compound; system; method; remark; ⁶⁷Zn C_Q [MHz]
low-density amorphous structure of InGaZnO₄ at 5.24 grams per cubic centimetre; Zn atom (bonded to 4 O at 1.90 to 2.10 Å), melt-quench model no. 8, without defects; LAK on r2SCAN geometries; "such values missed their lab check; a learned potential made the glass"; -23.0
amorphous phase of In-Ga-Zn-O with 1:3:6 cation stoichiometry; Zn atom (bonded to 4 O at 1.90 to 2.04 Å) (the higher in coupling of 2 such), melt-quench model no. 1, without defects; LAK on r2SCAN geometries; "such values missed their lab check; a learned potential made the glass"; 25.0